Simulation summary

* quartz-type BPO4 (space group P3121): r2SCAN rms displacement at 298 K (B, c) 0.064 Å, rms displacement at 298 K (B, perpendicular to c) 0.066 Å, rms displacement at 298 K (P, c) 0.054 Å, rms displacement at 298 K (P, perpendicular to c) 0.056 Å, rms displacement at 298 K (O, c) 0.078 Å, rms displacement at 298 K (O, perpendicular to c) 0.080 Å
* triclinic Ga2 S1 Se3 Zn1 (space group #1): r2SCAN rms displacement along one axis at 0 K (Zn) 0.048 Å, rms displacement along one axis at 0 K (Ga) 0.044 Å, rms displacement along one axis at 0 K (Se) 0.043 Å, rms displacement along one axis at 0 K (S) 0.052 Å
* monoclinic Ce1 O8 Ta2 V1 (space group #12): HSE06 calculated least direct gap 1.46 eV
* monoclinic Ag3 F7 Hf1 (space group #8), scandium-on-hafnium substitution (ScHf), at the chemical potential limit most favorable to the defect: r2SCAN with HSE06 band edges (remark: further charges may be stable; Its formation energy is below zero at every Fermi level, so either the crystal takes up this defect in bulk, or a competing phase that would limit it isn't listed) formation energy with Fermi level in mid gap -0.22 eV